First-principles data

| Formula | Space group | Functional | Formation energy from the elements [eV atom⁻¹] |
|---|---|---|---|
| HgPbZn2Te4 | No. 12 | r²SCAN | -0.24 |
| Sc5PdAl4 | P4/mmm | PET-OMat-S (machine-learned potential) | -0.54 |
| Ba2AgIn4Al3 | P-4m2 | PBEsol | -0.32 |
| Ca2SeF2 | No. 164 | PBEsol | -3.14 |
| Fe9Se10 | No. 2 | r²SCAN | -0.19 |
| GdSH | No. 187 | r²SCAN | -1.74 |
| MgTl2HfTe4 | No. 132 | vdW-DF2 | -0.59 |
| stannite Cu2HgGeS4 | No. 121 | r2SCAN+D3(BJ)-ATM+SOC | -0.44 |